Relaxed structures from a DFT study of a Ga vacancy near the interface of Si3N4 on the polar faces of Al0.25Ga0.75N

They can include metastable forms and reference structures, such as a clean host or a free molecule. Learned potentials proposed many of the starting structures, and made any amorphous part.

A periodic cell (Al20Ga54H21N146Si50, net moment 3 μB), relaxed in r2SCAN:
291
Lattice="11.4786 0 0 -0.4415 11.4701 0 -0.3003 -0.2072 23.7841" pbc="T T T"
H 7.243 10.321 0.015
N 10.181 1.199 0.44
N 0.038 6.634 0.535
N 9.168 4.406 0.678
N 6.972 1.978 0.786
N 3.811 2.708 0.835
N 0.744 3.542 0.813
N 6.083 5.022 0.769
N 2.135 8.89 0.776
N 10.534 9.675 0.759
N 4.282 11.08 0.775
N 3.102 5.804 0.939
N 8.295 7.367 0.913
N 5.24 8.041 0.906
N 7.454 10.425 0.997
N 1.602 0.418 1.056
Ga 8.724 2.501 1.241
Al 0.358 1.715 1.312
Ga 10.131 7.857 1.325
Al 0.815 10.14 1.344
Al 9.24 10.969 1.29
Ga 6.521 0.276 1.429
Ga 5.672 3.187 1.404
Ga 2.57 4.099 1.449
Ga 10.946 4.879 1.398
Ga 7.829 5.569 1.445
Al 4.762 6.268 1.45
Ga 1.791 7.05 1.362
Ga 3.344 0.893 1.475
Ga 6.983 8.632 1.538
Ga 3.894 9.327 1.485
N 0.137 1.965 3.153
N 8.769 2.516 3.249
N 0.803 9.8 3.189
N 9.227 10.936 3.213
N 3.724 1.013 3.339
N 10.96 4.865 3.309
N 10.093 7.842 3.283
N 6.538 0.198 3.375
N 5.663 3.331 3.36
N 2.577 4.06 3.398
N 7.826 5.547 3.366
N 4.828 6.327 3.371
N 1.744 7.101 3.361
N 6.951 8.61 3.446
N 3.908 9.311 3.412
Ga 6.983 2.012 3.941
Al 3.05 5.827 3.93
Ga 10.529 9.662 3.937
Ga 10.066 1.22 3.962
Ga 3.9 2.789 4.026
Ga 0.819 3.552 3.988
Ga 9.203 4.285 3.952
Al 6.094 5.061 3.98
Ga -0.032 6.624 3.99
Ga 8.332 7.339 3.979
Al 5.226 8.07 4.016
Al 2.176 8.833 4.014
Ga 7.462 10.425 3.973
Ga 4.367 11.102 4.073
N 10.1 1.226 5.896
N 6.992 1.957 5.908
N 3.906 2.761 5.948
N 0.781 3.551 5.924
N 9.258 4.3 5.9
N 6.114 5.045 5.863
N 3.004 5.843 5.852
N -0.025 6.562 5.939
N 8.343 7.361 5.912
N 5.199 8.128 5.894
N 2.178 8.845 5.898
N 10.544 9.654 5.875
N 7.435 10.454 5.921
N 1.722 0.463 5.99
N 4.388 11.119 6.003
Al 6.56 0.211 6.543
Ga 0.417 1.718 6.532
Ga 8.769 2.499 6.518
Ga 5.679 3.262 6.547
Ga 2.573 4.051 6.541
Al 10.987 4.804 6.526
Ga 7.881 5.559 6.502
Ga 4.78 6.319 6.525
Al 1.726 7.095 6.498
Ga 10.123 7.879 6.533
Ga 6.984 8.643 6.51
Al 3.9 9.362 6.54
Ga 0.852 10.173 6.524
Ga 3.449 0.959 6.558
Ga 9.225 10.915 6.551
N 6.549 0.214 8.443
N 10.996 4.794 8.42
N 7.833 5.554 8.436
N 1.732 7.093 8.385
N 3.929 9.326 8.424
N 3.447 1.006 8.543
N 0.418 1.708 8.534
N 8.763 2.503 8.458
N 5.641 3.286 8.501
N 2.617 4.007 8.495
N 4.833 6.315 8.481
N 10.111 7.911 8.473
N 6.951 8.625 8.452
N 0.852 10.18 8.527
N 9.221 10.914 8.498
Ga 9.206 4.311 9.033
Ga -0.034 6.604 9.03
Ga 8.322 7.36 9.018
Al 5.228 8.089 9.037
Al 1.727 0.454 9.147
Ga 10.098 1.238 9.111
Ga 6.988 1.997 9.1
Al 3.908 2.756 9.112
Ga 0.844 3.514 9.135
Al 6.115 5.034 9.057
Ga 3.026 5.814 9.098
Ga 2.156 8.858 9.117
Ga 7.438 10.407 9.09
Ga 4.317 11.136 9.072
Ga 10.572 9.693 9.191
N 6.134 5.002 10.95
N 8.348 7.382 10.927
N 5.216 8.085 10.922
N 3.909 2.769 11.012
N 9.198 4.312 10.956
N 2.969 5.842 11.044
N -0.014 6.643 10.953
N 4.27 11.046 11.012
N 1.696 0.455 11.09
N 10.072 1.295 11.058
N 7.044 1.979 11.071
N 0.822 3.497 11.137
N 2.185 8.804 11.086
N 7.437 10.409 11.05
N 10.563 9.755 11.213
Ga 10.971 4.867 11.529
Ga 6.47 0.164 11.594
Al 8.791 2.577 11.583
Ga 5.676 3.231 11.637
Ga 7.866 5.621 11.585
Ga 4.787 6.271 11.561
Ga 10.103 7.903 11.606
Ga 6.988 8.596 11.567
Al 3.932 9.266 11.611
Ga 3.482 0.969 11.706
Al 0.359 1.705 11.65
Al 1.673 7.071 11.681
Ga 2.606 4.058 11.786
Ga 9.136 11.025 11.759
Ga 0.949 10.121 11.863
H 0.235 1.509 13.23
H 3.754 1.131 13.292
N 6.092 -0.001 13.424
N 8.941 2.945 13.389
N 10.792 5.201 13.456
N 8.074 5.771 13.501
N 5.007 6.109 13.459
N 9.991 7.819 13.5
N 6.978 8.282 13.455
N 1.393 7.15 13.553
N 4.057 8.692 13.561
N 5.575 3.144 13.73
N 2.95 4.276 13.662
N 9.018 -0.003 13.807
N 1.575 9.832 13.816
H -0.018 4.535 13.873
Si 9.146 4.565 13.937
H 6.546 3.392 13.953
Si 8.393 7.415 14.008
Si 5.487 7.618 14.046
H 4.261 9.627 13.953
Si -0.215 6.841 14.118
Si 4.554 4.655 14.214
H 0.44 2.649 14.293
Si 2.381 8.344 14.317
Si 5.591 1.337 14.439
H 9.318 10.972 14.357
Si 6.953 11.183 14.488
Si 8.831 1.721 14.567
N 0.547 3.385 15.005
N 7.251 1.384 15.144
Si 2.168 3.897 15.121
Si 0.892 10.603 15.108
N 1.52 0.805 15.377
N 10.665 10.646 15.53
N 9.197 4.32 15.605
N 3.365 2.737 15.711
N 8.46 7.857 15.716
N 4.65 0.46 15.771
N 10.088 1.835 15.771
N 5.684 7.653 15.758
N 6.584 10.176 15.793
N 4.706 4.835 15.948
N -0.388 6.79 15.871
Si 10.611 3.455 16.027
N 2.802 8.045 16.009
Si -0.107 0.807 16.133
Si 3.017 1.175 16.144
H 9.04 5.114 16.21
N 1.945 5.251 16.249
Si 7.03 8.587 16.297
Si 9.8 7.583 16.749
Si 4.534 3.344 16.84
Si 4.366 7.927 16.75
N 1.278 10.022 16.751
Si 5.261 10.863 16.778
H 6.416 2.062 16.924
Si 0.494 5.75 17.005
Si 3.438 5.393 17.054
Si -0.373 10.197 17.15
N 4.239 9.574 17.39
N 11.067 4.207 17.47
Si 2.503 9.164 17.45
N 5.692 2.365 17.584
H 6.8 6.045 17.695
N 2.588 1.35 17.793
N 10.294 8.914 17.794
N -0.153 0.313 17.86
N 9.389 6.433 17.942
N 6.846 0.12 18.034
N 4.049 6.7 17.954
N 7.076 8.764 18.011
N 3.488 4.004 18.057
H 2.024 0.615 18.193
N 0.598 6.744 18.444
H 8.742 2.137 18.478
Si 7.918 5.992 18.649
Si 7.362 10.357 18.736
Si 2.662 2.732 18.792
Si 10.05 3.885 18.905
Si 5.912 1.276 19.011
N 9.628 2.203 18.974
N 8.343 4.427 19.198
Si 10.558 6.51 19.224
N 2.099 8.848 19.189
Si 10.348 0.682 19.268
N 8.968 10.668 19.359
Si 10.101 9.294 19.495
Si 6.49 8.123 19.573
Si 4.264 6.277 19.676
N 4.969 -0.061 19.813
N 1.286 3.027 19.823
Si 1.597 7.268 19.792
N 10.917 4.976 19.931
N 3.793 2.306 19.989
N 5.414 4.903 20.024
N 2.555 5.859 20.127
N 7.489 6.861 20.104
N 4.883 7.922 20.129
N 6.387 2.477 20.235
N 9.893 7.769 20.172
N 6.626 9.752 20.174
Si 7.098 4.046 20.295
N 2.129 0.317 20.363
Si 1.707 10.061 20.431
Si 1.115 4.657 20.459
N -0.038 9.887 20.453
Si 3.761 0.742 20.65
Si 4.882 3.37 20.616
Si 4.77 9.736 20.657
Si 1.111 1.594 20.901
N 10.971 0.936 20.988
H -0.399 10.704 20.962
Si 8.687 7.376 21.322
N 0.699 7.372 21.415
H 0.158 8.236 21.374
N 3.126 9.875 21.53
Si 7.249 10.096 21.769
N 8.346 0.29 21.995
N 7.336 4.323 22.037
N 0.772 4.833 22.172
N 9.539 6.032 22.217
N 8.201 8.753 22.173
H 7.539 0.836 22.32
N 4.053 0.938 22.332
N 4.495 3.644 22.274
N 5.519 10.147 22.264
Si 9.785 1.263 22.352
N 1.643 2.277 22.402
N 10.094 3.043 22.363
H 5.455 6.139 22.399
Si -0.168 6.245 22.497
Si 8.946 4.409 22.686
Si 5.752 4.749 22.8
Si 4.037 10.826 22.81
Si 3.41 2.408 22.899
Si 0.355 3.358 22.879
H 1.948 8.627 23.544
H 10.115 9.419 23.524
H 7.936 7.315 23.686
H 4.972 7.889 23.669

A periodic cell (Al20Ga54H21N146Si50, charge +2, net moment 1 μB), relaxed in r2SCAN:
291
Lattice="11.4786 0 0 -0.4415 11.4701 0 -0.3003 -0.2072 23.7841" pbc="T T T"
H 7.265 10.325 0.02
N 10.14 1.205 0.431
N 0.019 6.63 0.532
N 9.146 4.413 0.669
N 6.953 1.983 0.786
N 0.702 3.521 0.835
N 6.06 5.012 0.778
N 2.121 8.883 0.772
N 10.517 9.673 0.751
N 4.239 11.095 0.82
N 3.779 2.656 0.888
N 8.274 7.369 0.902
N 5.223 8.032 0.906
N 3.078 5.771 0.978
N 7.444 10.432 1.009
N 1.538 0.415 1.111
Al 0.313 1.7 1.215
Ga 8.701 2.517 1.215
Ga 1.77 7.037 1.344
Ga 10.11 7.855 1.302
Al 0.792 10.124 1.347
Al 9.234 10.977 1.276
Ga 6.505 0.279 1.4
Ga 5.65 3.181 1.392
Ga 10.912 4.894 1.383
Ga 7.806 5.574 1.428
Al 4.746 6.254 1.446
Ga 3.268 0.863 1.525
Ga 2.538 4.069 1.459
Ga 6.969 8.634 1.525
Ga 3.881 9.314 1.475
N 8.78 2.533 3.228
N 0.824 9.784 3.192
N 9.283 11.017 3.198
N 10.944 4.862 3.294
N 10.086 7.848 3.268
N 6.509 0.218 3.357
N 5.625 3.295 3.363
N 2.507 3.979 3.412
N 7.805 5.554 3.353
N 4.811 6.311 3.369
N 1.742 7.073 3.35
N 6.958 8.638 3.439
N 3.912 9.306 3.41
N 3.328 0.874 3.636
Ga 10.252 1.367 3.839
Ga 7.01 2.015 3.922
Ga 0.694 3.426 3.913
Ga 9.184 4.305 3.927
Al 3.025 5.789 3.904
Ga 10.537 9.671 3.889
Ga 7.495 10.466 3.942
Al 6.083 5.051 3.966
Ga -0.038 6.619 3.966
Ga 8.328 7.348 3.958
Al 5.239 8.057 4.004
Al 2.182 8.792 3.982
Ga 3.892 2.81 4.06
Ga 4.426 11.052 4.088
N 2.167 0.434 4.259
N 2.081 0.421 5.545
N 10.156 1.236 5.827
N 6.139 5.054 5.847
N 3.018 5.834 5.833
N 10.576 9.676 5.838
N 7.023 1.961 5.891
N 0.801 3.547 5.891
N 9.275 4.312 5.879
N -0.006 6.574 5.918
N 8.365 7.374 5.893
N 5.222 8.125 5.88
N 2.21 8.849 5.877
N 7.48 10.464 5.892
N 3.951 2.793 5.965
N 4.466 11.101 6.004
Al 6.634 0.214 6.545
Ga 8.783 2.52 6.49
Ga 2.593 4.068 6.544
Al 10.994 4.834 6.504
Ga 7.901 5.577 6.493
Ga 4.799 6.318 6.516
Al 1.746 7.082 6.486
Ga 10.134 7.882 6.516
Ga 7.009 8.651 6.496
Al 3.942 9.347 6.544
Ga 0.853 10.069 6.502
Ga 9.255 10.93 6.519
Ga 3.662 1.005 6.598
Ga 0.269 1.885 6.613
Ga 5.739 3.291 6.554
N 6.579 0.223 8.434
N 8.798 2.504 8.428
N 11.024 4.794 8.395
N 7.857 5.562 8.422
N 1.753 7.104 8.367
N 6.974 8.635 8.434
N 3.954 9.33 8.414
N 0.887 10.222 8.443
N 3.466 1.007 8.506
N 0.46 1.701 8.495
N 5.67 3.291 8.495
N 2.638 4.014 8.486
N 4.854 6.318 8.468
N 10.14 7.927 8.451
N 9.246 10.925 8.464
Ga 9.229 4.32 9.026
Ga -0.014 6.612 9.025
Ga 8.345 7.37 9.014
Al 5.256 8.089 9.037
Ga 10.102 1.23 9.119
Ga 7.019 2.004 9.105
Al 3.936 2.775 9.117
Al 6.139 5.043 9.062
Ga 3.05 5.829 9.102
Ga 2.187 8.863 9.107
Ga 7.464 10.409 9.092
Ga 4.358 11.127 9.083
Al 1.763 0.456 9.155
Ga 0.875 3.545 9.153
Ga 10.589 9.707 9.178
N 9.217 4.316 10.941
N 6.15 5.006 10.946
N 0.001 6.645 10.939
N 8.365 7.39 10.915
N 5.23 8.09 10.914
N 10.095 1.3 11.044
N 3.927 2.769 11.003
N 2.984 5.847 11.038
N 7.455 10.417 11.043
N 4.287 11.055 11.005
N 1.707 0.455 11.056
N 7.066 1.987 11.063
N 0.837 3.495 11.126
N 2.195 8.815 11.062
N 10.585 9.762 11.185
Ga 10.983 4.873 11.536
Ga 6.489 0.175 11.604
Al 8.81 2.586 11.583
Ga 5.694 3.235 11.648
Ga 7.883 5.628 11.585
Ga 4.805 6.276 11.569
Ga 10.117 7.908 11.604
Ga 7.001 8.6 11.57
Al 3.947 9.27 11.612
Ga 3.49 0.971 11.715
Al 0.379 1.703 11.653
Al 1.684 7.076 11.678
Ga 2.626 4.062 11.795
Ga 9.151 11.028 11.771
Ga 0.964 10.123 11.873
H 0.264 1.482 13.224
H 3.659 1.109 13.284
N 6.101 0.024 13.428
N 8.959 2.949 13.383
N 6.983 8.288 13.45
N 10.803 5.207 13.452
N 8.086 5.777 13.493
N 5.016 6.112 13.46
N 1.397 7.16 13.543
N 9.998 7.829 13.492
N 4.061 8.699 13.552
N 5.584 3.146 13.736
N 2.958 4.282 13.662
N 9.032 -0.003 13.797
N 1.577 9.84 13.807
H -0.009 4.541 13.88
Si 9.156 4.571 13.937
H 6.555 3.403 13.957
Si 8.399 7.424 14.009
Si 5.492 7.624 14.049
H 4.263 9.632 13.951
Si -0.21 6.85 14.119
Si 4.559 4.662 14.225
H 0.448 2.65 14.303
Si 2.386 8.349 14.317
H 9.331 10.976 14.358
Si 5.631 1.354 14.473
Si 6.966 11.184 14.492
Si 8.85 1.727 14.567
N 0.55 3.395 15.002
Si 2.172 3.903 15.125
Si 0.893 10.608 15.105
N 7.278 1.388 15.157
N 1.525 0.808 15.38
N 10.665 10.65 15.523
N 9.201 4.32 15.602
N 3.369 2.745 15.714
N 8.458 7.861 15.714
N 4.662 0.476 15.773
N 10.101 1.839 15.768
N 5.683 7.661 15.759
N 6.588 10.182 15.796
N -0.391 6.793 15.869
Si 10.616 3.46 16.031
N 4.705 4.842 15.957
N 2.803 8.048 16.005
Si -0.1 0.807 16.136
Si 3.021 1.183 16.147
H 9.031 5.109 16.213
N 1.942 5.258 16.25
Si 7.029 8.591 16.303
N 1.272 10.017 16.744
Si 9.794 7.581 16.75
Si 4.364 7.932 16.754
Si 5.26 10.867 16.783
Si 4.532 3.351 16.853
H 6.421 2.076 16.957
Si 0.49 5.753 17.008
Si 3.433 5.398 17.061
Si -0.38 10.192 17.143
N 4.233 9.58 17.391
N 11.064 4.21 17.475
Si 2.498 9.168 17.452
N 5.687 2.374 17.605
H 6.783 6.043 17.699
N 2.589 1.352 17.797
N 10.284 8.914 17.792
N -0.157 0.309 17.858
N 9.377 6.43 17.942
N 6.828 0.122 18.047
N 4.042 6.706 17.963
N 7.061 8.765 18.019
N 3.48 4.008 18.066
H 2.022 0.616 18.191
N 0.584 6.747 18.447
H 8.73 2.14 18.467
Si 7.904 5.993 18.651
Si 7.344 10.358 18.746
Si 2.654 2.735 18.798
Si 10.036 3.887 18.906
Si 5.895 1.275 19.027
N 9.615 2.204 18.967
N 8.326 4.429 19.207
Si 10.543 6.511 19.225
N 2.088 8.853 19.193
Si 10.332 0.68 19.252
N 8.952 10.668 19.359
Si 10.086 9.295 19.491
Si 6.467 8.123 19.578
Si 4.244 6.277 19.687
N 4.951 -0.065 19.835
N 1.277 3.027 19.835
Si 1.583 7.272 19.792
N 10.904 4.977 19.939
N 3.773 2.305 20.008
N 5.387 4.899 20.059
N 2.536 5.86 20.136
N 7.468 6.862 20.108
N 4.862 7.923 20.145
N 9.874 7.771 20.172
N 6.601 9.753 20.185
N 6.367 2.474 20.259
Si 7.072 4.049 20.297
N 2.11 0.315 20.374
Si 1.685 10.06 20.437
Si 1.104 4.659 20.461
N -0.058 9.886 20.458
Si 4.861 3.361 20.644
Si 3.74 0.741 20.661
Si 4.746 9.731 20.672
Si 1.094 1.594 20.902
N 10.95 0.941 20.982
H -0.421 10.699 20.969
Si 8.665 7.382 21.318
N 0.681 7.374 21.419
H 0.137 8.237 21.375
N 3.099 9.867 21.552
Si 7.224 10.094 21.774
N 8.319 0.294 21.988
N 7.309 4.328 22.043
N 0.755 4.832 22.186
N 9.518 6.038 22.219
N 8.181 8.755 22.186
H 7.506 0.854 22.27
Si 9.756 1.273 22.306
N 4.466 3.626 22.312
N 5.493 10.146 22.293
N 4.02 0.928 22.352
N 1.609 2.265 22.426
N 10.068 3.047 22.362
H 5.415 6.139 22.423
Si -0.19 6.246 22.483
Si 8.921 4.42 22.674
Si 5.726 4.747 22.801
Si 4.001 10.82 22.823
Si 3.377 2.386 22.926
Si 0.325 3.357 22.875
H 1.934 8.622 23.538
H 10.104 9.416 23.515
H 7.915 7.324 23.674
H 4.957 7.877 23.668

A periodic cell (Al20Ga54H21N146Si50, net moment 1 μB), relaxed in r2SCAN:
291
Lattice="11.4786 0 0 -0.4415 11.4701 0 -0.3003 -0.2072 23.7841" pbc="T T T"
H 7.229 10.344 0.029
N 10.129 1.209 0.434
N 0.019 6.637 0.533
N 9.141 4.415 0.672
N 6.94 1.976 0.781
N 0.7 3.526 0.839
N 6.059 5.014 0.782
N 2.109 8.9 0.803
N 10.523 9.689 0.781
N 4.225 11.104 0.833
N 3.779 2.664 0.894
N 3.077 5.782 0.947
N 8.277 7.375 0.91
N 5.217 8.037 0.917
N 7.43 10.436 1.014
N 1.526 0.443 1.074
Ga 8.684 2.514 1.236
Al 0.291 1.705 1.294
Ga 10.118 7.876 1.334
Al 9.227 10.974 1.296
Ga 6.486 0.28 1.438
Ga 5.647 3.179 1.412
Ga 10.913 4.898 1.396
Ga 7.808 5.582 1.442
Ga 1.774 7.053 1.371
Ga 2.541 4.085 1.469
Al 4.736 6.259 1.455
Ga 6.964 8.636 1.54
Ga 3.867 9.321 1.503
Al 0.795 10.158 1.471
Ga 3.23 0.879 1.598
N 8.754 2.53 3.234
N 9.261 11.004 3.205
N 10.943 4.854 3.299
N 10.067 7.831 3.284
N 0.836 9.837 3.253
N 6.475 0.209 3.385
N 5.63 3.299 3.371
N 2.515 3.983 3.411
N 7.8 5.549 3.361
N 4.809 6.304 3.375
N 1.753 7.038 3.362
N 6.948 8.631 3.449
N 3.901 9.291 3.425
N 3.342 0.902 3.678
Ga 10.255 1.361 3.819
Ga 6.997 2.005 3.938
Ga 0.711 3.396 3.917
Ga 9.187 4.298 3.928
Al 3.023 5.778 3.922
Ga 10.591 9.675 3.885
Ga 7.481 10.467 3.948
Al 6.082 5.047 3.972
Ga -0.035 6.62 3.964
Ga 8.327 7.346 3.965
Al 5.223 8.06 4.01
Al 2.126 8.807 3.962
Ga 3.889 2.783 4.05
Ga 4.335 11.071 4.102
N 2.013 0.848 4.29
N 1.932 0.542 5.707
N 10.185 1.238 5.818
N 3.027 5.827 5.848
N 7.036 1.956 5.906
N 0.805 3.539 5.887
N 9.279 4.306 5.881
N 6.145 5.048 5.856
N -0.003 6.563 5.924
N 8.37 7.369 5.905
N 5.23 8.117 5.891
N 2.222 8.83 5.878
N 10.589 9.674 5.851
N 7.478 10.461 5.902
N 3.961 2.78 5.971
N 4.451 11.1 6.032
Ga 0.906 10.144 6.42
Al 6.621 0.207 6.54
Ga 0.454 1.744 6.497
Ga 8.827 2.496 6.475
Ga 5.739 3.277 6.548
Ga 2.593 4.051 6.525
Al 11.011 4.805 6.491
Ga 7.911 5.569 6.488
Ga 4.803 6.312 6.514
Al 1.748 7.085 6.475
Ga 10.154 7.891 6.504
Ga 7.015 8.649 6.491
Al 3.937 9.341 6.535
Ga 9.271 10.935 6.491
Ga 3.613 0.986 6.6
N 6.586 0.217 8.439
N 8.808 2.5 8.426
N 11.029 4.789 8.393
N 7.864 5.558 8.426
N 1.758 7.097 8.368
N 6.98 8.631 8.439
N 3.961 9.322 8.419
N 0.901 10.221 8.43
N 3.48 1.005 8.531
N 0.479 1.688 8.47
N 5.68 3.287 8.501
N 2.645 4.008 8.483
N 4.861 6.312 8.475
N 10.146 7.92 8.451
N 9.254 10.924 8.456
Ga 9.237 4.311 9.009
Ga -0.008 6.604 9.009
Ga 8.354 7.368 9
Al 5.261 8.086 9.028
Al 1.767 0.454 9.144
Ga 10.138 1.235 9.077
Ga 7.032 1.999 9.089
Al 3.942 2.769 9.107
Ga 0.875 3.515 9.111
Al 6.146 5.038 9.052
Ga 3.051 5.82 9.087
Ga 2.181 8.866 9.081
Ga 10.611 9.707 9.136
Ga 7.478 10.409 9.073
Ga 4.363 11.124 9.069
N 9.223 4.313 10.935
N 6.157 5.005 10.945
N 0.005 6.643 10.934
N 8.37 7.387 10.911
N 5.237 8.086 10.913
N 10.106 1.298 11.027
N 3.934 2.769 11.003
N 2.989 5.845 11.035
N 7.463 10.412 11.037
N 4.295 11.048 11.004
N 1.718 0.454 11.066
N 7.073 1.982 11.061
N 0.844 3.492 11.112
N 2.198 8.812 11.057
N 10.594 9.758 11.173
Ga 10.993 4.867 11.514
Ga 6.497 0.168 11.591
Al 0.385 1.705 11.637
Al 8.821 2.579 11.566
Ga 5.703 3.232 11.632
Ga 7.892 5.625 11.57
Ga 4.809 6.272 11.557
Ga 10.124 7.908 11.587
Ga 7.008 8.598 11.557
Al 3.949 9.266 11.595
Ga 3.503 0.969 11.702
Al 1.688 7.075 11.665
Ga 9.165 11.027 11.732
Ga 2.626 4.059 11.777
Ga 0.968 10.121 11.853
H 0.263 1.5 13.214
H 3.713 1.118 13.28
N 6.105 0.014 13.421
N 8.963 2.945 13.373
N 10.806 5.205 13.442
N 6.984 8.285 13.445
N 8.089 5.775 13.487
N 5.017 6.11 13.456
N 1.399 7.158 13.538
N 9.999 7.828 13.485
N 4.062 8.695 13.548
N 5.583 3.145 13.732
N 2.955 4.279 13.656
N 9.029 0.001 13.795
N 1.578 9.837 13.809
H -0.005 4.54 13.866
Si 9.16 4.568 13.922
H 4.266 9.631 13.939
H 6.553 3.401 13.957
Si 8.401 7.422 14
Si 5.493 7.622 14.041
Si -0.209 6.847 14.109
Si 4.557 4.659 14.215
H 0.446 2.649 14.293
Si 2.386 8.348 14.31
H 9.33 10.977 14.346
Si 5.618 1.347 14.452
Si 6.966 11.185 14.486
Si 8.847 1.724 14.556
N 0.55 3.391 14.998
N 7.271 1.39 15.146
Si 2.17 3.903 15.118
Si 0.891 10.602 15.105
N 1.521 0.803 15.379
N 10.664 10.647 15.526
N 9.202 4.319 15.59
N 3.363 2.742 15.709
N 8.458 7.862 15.71
N 4.658 0.471 15.768
N 10.097 1.836 15.764
N 5.682 7.662 15.755
N 6.589 10.184 15.795
N -0.392 6.792 15.863
Si 10.614 3.457 16.023
N 4.7 4.839 15.95
N 2.802 8.046 16.002
Si -0.105 0.805 16.136
Si 3.018 1.18 16.143
H 9.034 5.11 16.198
N 1.939 5.256 16.246
Si 7.029 8.592 16.301
Si 9.794 7.58 16.747
Si 4.363 7.93 16.749
N 1.271 10.015 16.747
Si 4.526 3.348 16.846
Si 5.259 10.868 16.781
H 6.413 2.071 16.95
Si 0.486 5.751 17.004
Si 3.43 5.397 17.058
Si -0.38 10.193 17.148
N 4.232 9.578 17.386
N 11.06 4.208 17.468
Si 2.497 9.164 17.454
N 5.681 2.372 17.598
H 6.788 6.042 17.69
N 2.585 1.352 17.793
N 10.281 8.914 17.791
N -0.161 0.309 17.86
N 9.377 6.429 17.939
N 6.822 0.124 18.047
N 4.042 6.704 17.958
N 7.058 8.768 18.018
N 3.475 4.006 18.059
H 2.029 0.612 18.195
N 0.583 6.747 18.442
H 8.722 2.136 18.483
Si 7.904 5.992 18.648
Si 2.655 2.732 18.799
Si 7.338 10.36 18.75
Si 10.033 3.886 18.903
Si 5.882 1.278 19.029
N 9.616 2.203 18.964
N 8.323 4.427 19.202
Si 10.543 6.51 19.226
N 2.086 8.851 19.193
Si 10.334 0.682 19.266
N 8.949 10.669 19.357
Si 10.081 9.294 19.492
Si 6.465 8.125 19.582
Si 4.244 6.274 19.687
N 4.946 -0.067 19.832
N 1.279 3.026 19.831
Si 1.579 7.269 19.796
N 10.903 4.974 19.93
N 3.788 2.297 19.991
N 5.384 4.895 20.047
N 2.535 5.859 20.131
N 7.467 6.86 20.101
N 4.859 7.921 20.143
N 9.868 7.77 20.168
N 6.597 9.754 20.188
N 6.37 2.475 20.254
Si 7.073 4.049 20.302
N 2.108 0.317 20.371
Si 1.685 10.061 20.441
Si 1.098 4.654 20.47
N -0.06 9.887 20.451
Si 4.862 3.359 20.648
Si 3.739 0.738 20.668
Si 4.741 9.736 20.683
Si 1.093 1.595 20.912
N 10.95 0.939 20.988
H -0.422 10.699 20.967
Si 8.664 7.375 21.322
N 0.676 7.367 21.41
H 0.135 8.232 21.372
N 3.094 9.873 21.55
Si 7.218 10.092 21.785
N 8.319 0.288 21.994
N 7.309 4.328 22.042
N 0.746 4.829 22.184
N 9.518 6.032 22.212
N 8.17 8.747 22.174
H 7.514 0.834 22.326
Si 9.756 1.267 22.344
N 4.465 3.623 22.309
N 5.483 10.149 22.293
N 4.023 0.931 22.35
N 1.619 2.28 22.415
N 10.069 3.045 22.362
H 5.416 6.128 22.415
Si -0.19 6.246 22.503
Si 8.921 4.414 22.686
Si 5.724 4.741 22.815
Si 3.992 10.826 22.85
Si 3.375 2.383 22.945
Si 0.327 3.353 22.892
H 10.167 9.448 23.543
H 1.911 8.66 23.569
H 7.918 7.329 23.683
H 4.946 7.882 23.68
